Calculated properties

* Zn2SnO4 (P4122) doped to 3.1×10²¹ cm⁻³ with F on the O sublattice (6.25% of sites), neutral dopants in a periodic supercell, site with 3 Zn and 1 Sn neighbours, lattice fixed at the undoped host's r2SCAN values, site symmetry 1, without spin-orbit coupling: HSE06 on r2SCAN geometries (remark: this method missed its lab check; another form is close in energy, and other methods may prefer it; the Fermi level is uncertain) Fermi level above the valence band edge 4.718 eV, rise of the absorption edge 1.492 eV
* InGaZnO4 (R3m) doped with tungsten to 7.7×10²⁰ atoms/cm³ (6.25% of the zinc sites), Ga and Zn separated into different layers, periodic neutral dopants, undoped r2SCAN lattice parameters, site sym. 3m, w/o SOC: TASK on r2SCAN geometries (remark: the same calculation in HSE06 missed its lab check) Fermi level above the valence band edge 3.979 eV, rise of the absorption edge 1.337 eV, optical effective mass of the electrons 0.509 m_e, unscreened plasma energy 2.04 eV
* MgZnO2 (Pmc21) with In on 12.5% of the Zn sites (2.6×10²¹ cm⁻³), ordered alloy, periodic array of neutral dopants, at the undoped r2SCAN lattice, no spin-orbit coupling: TASK on r2SCAN geometries (remark: the same calculation in HSE06 missed its lab check; the Fermi level is uncertain) Fermi level above the valence band edge 4.541 eV, rise of the absorption edge 0.789 eV
* hydrogen-doped Ga2O3 in the α (R-3c) phase (H on 2.08% of O sites, 1.3×10²¹ H atoms per cm³), periodically repeated neutral dopants, lattice constants fixed at the undoped r2SCAN values, no SOC: LAK on r2SCAN geometries (remark: the same calculation in HSE06 missed its lab check; the Fermi level is uncertain) Fermi level above the valence band edge 4.901 eV
* MgZnO2 (Pmc2₁) with 3.12% Mo on the Mg site, 6.6×10²⁰ Mo atoms/cm³, ordered alloy, periodic array of neutral dopants, at the undoped r2SCAN lattice, site symmetry 1, no spin-orbit coupling: LAK on r2SCAN geometries (remark: the same calculation in HSE06 missed its lab check; another form is close in energy, and other methods may prefer it) Fermi level above the valence band edge 3.564 eV, rise of the absorption edge 0.713 eV, optical effective mass of the electrons 0.459 m_e, unscreened plasma energy 1.41 eV
* Pmc21 MgZnO2 doped with 2.6×10^21 cm^-3 Al on Zn sites (12.5% substitution), periodically doped ordered alloy, neutral impurities, r2SCAN cell parameters from before doping, excluding SOC: TASK on r2SCAN geometries (remark: the same calculation in HSE06 missed its lab check) Fermi level above the valence band edge 5.149 eV, rise of the absorption edge 1.397 eV, optical effective mass of the electrons 0.603 m_e, unscreened plasma energy 2.46 eV
* GaSb (F-43m) with Si on 1.56% of the Ga sites (2.7×10²⁰ cm⁻³), periodic array of neutral dopants, at the undoped r2SCAN+rVV10 lattice, no spin-orbit coupling: r²SCAN (remark: the same calculation in HSE06 missed its lab check; the sampled k-points may miss some valleys) Fermi level above the valence band edge 0.909 eV, rise of the absorption edge 0.434 eV, optical effective mass of the electrons 0.158 m_e, unscreened plasma energy 1.55 eV
* Hf-doped In2O3 (Ia-3, 4.8×10²⁰ cm⁻³, 1.56% of In sites substituted), dopants: neutral and periodic, site neighbors: 6 O, lattice: undoped r2SCAN, site symmetry: 2, SOC: off: r²SCAN (remark: the same calculation in HSE06 missed its lab check; another form is close in energy, and other methods may prefer it) Fermi level above the valence band edge 2.513 eV, rise of the absorption edge 0.875 eV, optical effective mass of the electrons 0.334 m_e, unscreened plasma energy 1.40 eV
* tungsten-doped Zn2SnO4 (P4122) with W substituting on 6.25% of Sn sites (7.7×10²⁰ cm⁻³), periodically repeated neutral dopants, lattice constants fixed at the undoped r2SCAN values, no SOC: r²SCAN (remark: the same calculation in HSE06 missed its lab check; the band is ill-defined, so it's taken as rigid; dopant states pin the Fermi level, so the carrier count is an estimate) Fermi level above the valence band edge 2.977 eV, rise of the absorption edge 0.963 eV
* F-43m AlAs with [Se_As] = 1.4×10²¹ cm⁻³ (6.25% of As sites), periodically repeated neutral dopants, lattice constants fixed at the undoped r2SCAN values, no SOC: TASK on r2SCAN geometries (remark: the same calculation in HSE06 missed its lab check) Fermi level above the valence band edge 2.959 eV, optical effective mass of the electrons 0.407 m_e, unscreened plasma energy 2.15 eV
* diamond (Fd-3m structure) in which arsenic substitutes for 0.781% of the carbon atoms (1.4×10²¹ impurities per cubic centimeter), periodically repeated neutral dopants, lattice constants fixed at the undoped r2SCAN values, no SOC: r²SCAN (remark: the same calculation in HSE06 missed its lab check) Fermi level above the valence band edge 4.473 eV, optical effective mass of the electrons 0.415 m_e, unscreened plasma energy 2.14 eV
* F-43m AlSb with [Te_Sb] = 1.1×10²¹ cm⁻³ (6.25% of Sb sites), periodically arranged neutral impurities, cell dimensions from r2SCAN+rVV10 for the undoped crystal, no spin-orbit interaction: HSE06 on r2SCAN geometries (remark: this method missed its lab check; the sampled k-points may miss some valleys) Fermi level above the valence band edge 2.003 eV, optical effective mass of the electrons 0.389 m_e, unscreened plasma energy 1.95 eV
* wurtzite CdSe (P63mc) with Br on 1.39% of the Se sites (2.4×10²⁰ cm⁻³), periodic array of neutral dopants, at the undoped r2SCAN+rVV10 lattice, no spin-orbit coupling: r²SCAN (remark: the same calculation in HSE06 missed its lab check) Fermi level above the valence band edge 1.921 eV, rise of the absorption edge 0.892 eV, optical effective mass of the electrons 0.262 m_e, unscreened plasma energy 1.13 eV
* Si-substituted InAlP2 (P-4m2, 12.5% of the In sublattice, dopant concentration 1.4×10²¹ cm⁻³), periodically doped ordered alloy, neutral impurities, r2SCAN cell parameters from before doping, excluding SOC: r²SCAN (remark: the same calculation in HSE06 missed its lab check; the Fermi level is uncertain; the sampled k-points may miss some valleys) Fermi level above the valence band edge 2.200 eV